{"formula": "SrAl2As2", "sg": "P63/mmc", "case": "neutral As vacancy, 40-atom cell", "xc": "LDA", "remark": "doubtful: the moment doesn't fit the electron count, so bands are partly filled on this k-mesh", "total magnetization of the cell [Bohr magnetons]": 0.538, "maximum site-projected spin moment [Bohr magnetons]": 0.025}
{"formula": "orthorhombic NiCrP(0 1 0) surface", "sg": "Pnma, orthorhombic", "case": "3.5 Å film", "xc": "r²SCAN", "remark": "not the ground state", "magnetization M [μB/atom]": 1.3}
{"formula": "scheelite-type LuPO₄", "measured": "LuPO4 (I41/amd): band gap = 8.27 eV (approximate value)", "xc": "r²SCAN+rVV10", "theoretical band gap [eV]": 6.6}
{"formula": "Zn2SeTe", "sg": "Pmm2", "case": "Sb substituting for Se (site 2 of 2), 1 in 6", "measured": "undoped ZnSe0.5Te0.5 (alloy, F-43m): band gap = 2.3 eV", "xc": "HSE", "theoretical largest energy gap near the Fermi level [eV]": 1.319, "theoretical electronic gap between occupied and empty levels [eV]": 0.000}
{"formula": "Sn3CuO4", "sg": "Amm2", "xc": "r²SCAN+rVV10", "density of states within about 0.2 eV of the Fermi energy [states/eV per atom]": 0.219}
{"formula": "monoclinic SbAs₂Se₆", "sg": "C2/c, monoclinic", "xc": "PET-MAD-S 1.6 (machine-learned potential)", "remark": "without LO-TO splitting", "maximum zone-center phonon frequency (no LO-TO splitting) [cm-1]": 229}
{"formula": "KPrO2", "sg": "R-3m", "case": "(11-20) surface, 3.6 Å film", "xc": "PBEsol+SOC", "theoretical band gap [eV]": 0.0}
{"formula": "monoclinic Ag₃Cu₂Pt", "sg": "Cm, monoclinic", "xc": "PET-OMAD-S (machine-learned potential)", "cell volume per atom [Å3/atom]": 15}